Calculated properties

## In2SnF4 in I4/mmm
DFT (LDA) results
remark: doubtful: the gap is so narrow that the bands may be inverted
harmonic average of the effective mass of holes over crystal directions: 1.093 m_0

## B1 F1 Se1 in Amm2, orthorhombic
mBJ results
harmonic average of the effective mass of holes over crystal directions: 1.074 m_0

## CsRbAgSb in Ama2
DFT-PBEsol results
harmonic average of the effective mass of holes over crystal directions: 2.860 m_0
modulus of rigidity (Hill average): 6.43 GPa
isotropic Young's modulus in the Voigt–Reuss–Hill (VRH) scheme: 17.03 GPa
Poisson's ratio (Hill): 0.325
polycrystalline longitudinal sound velocity: 2.263 km/s

## B1 Ba1 O3 P1 Sr2 in P63mc, hexagonal
DFT-r2SCAN results
remark: doubtful
harmonic average of the effective mass of holes over crystal directions: 1.114 m_0

## As1 F5 Fr2 O1 in I4mm, tetragonal
r2SCAN+D3(BJ) results
remark: doubtful
harmonic average of the effective mass of holes over crystal directions: 2.809 m_0

## Fe1 Ga6 Ru1 in Pmn21, orthorhombic
HLE17 results
harmonic average of the effective mass of holes over crystal directions: 0.356 m_0

## In2 S3 Se3 Y2 in P1, triclinic
DFT-PBEsol results
remark: doubtful
harmonic average of the effective mass of holes over crystal directions: 0.946 m_0

## Li2 Mg2 Sn1 Te4 in C2/m, monoclinic
DFT (LDA) results
harmonic average of the effective mass of holes over crystal directions: 0.519 m_0